Q: What does r²SCAN give for Nb2Co3Cu(010) surface (Ama2, no. 40) (8.2 Å slab)?
A: The density of states within about 0.2 eV of the Fermi level is 0.745 states/eV per atom, the spin polarisation near the Fermi level is -5.16 % and the largest spin moment on one atom is 1.998 μB.

Q: What does r²SCAN give for BaCa2P2 (P-3m1, no. 164)?
A: The volume is 31.0 Å³/atom.